Within r²SCANh, K₁₆N₁₅ClO₁₆F₃₂ in Cm is found to have a magnetic moment per atom of 0.0 Bohr magnetons per atom.
Within DFT (r2SCAN), V₃Mn₅Si₁₆ in C2/m (remark: the magnetic order is undecided) is found to have a magnetic moment per atom of 0.1 Bohr magnetons per atom.
Within DFT (r2SCAN), Hf₂Sb in P6₃/mmc (remark: the magnetic order is undecided) is found to have a magnetic moment per atom of 0.1 Bohr magnetons per atom.
InGa14SbO24 in P1 was studied in r²SCANh, where its magnetic moment per atom equals 0.0 Bohr magnetons per atom.
Within DFT (PBEsol), Zr₆AuSn₂ in P6̄2m is found to have a magnetic moment per atom of 0.0 Bohr magnetons per atom.
Tc₅Ge₂As₅ in P4̄n2 was studied in r²SCAN+rVV10, where its magnetic moment per atom equals 0.2 Bohr magnetons per atom.
Within DFT (r2SCAN), TiTaMo2 in Fm-3m is found to have a magnetic moment per atom of 0.0 Bohr magnetons per atom.
Within DFT (r2SCAN), ScHf2Ti6N11 in C2/m is found to have a magnetic moment per atom of 0.0 Bohr magnetons per atom.
Within hybrid DFT (HSE06), MgZr₃Sn₃O₁₃ in P6₃ is found to have a magnetic moment per atom of 0.0 Bohr magnetons per atom.
In₂WN₄ in R3̄ was studied in DFT (r2SCAN), where its magnetic moment per atom equals 0.0 Bohr magnetons per atom.
Within DFT (r2SCAN), WNi5Cu3 in Pmm2 is found to have a magnetic moment per atom of 0.0 Bohr magnetons per atom.
Within DFT (r2SCAN), LiPO3NH3 in R3 is found to have a magnetic moment per atom of 0.0 Bohr magnetons per atom.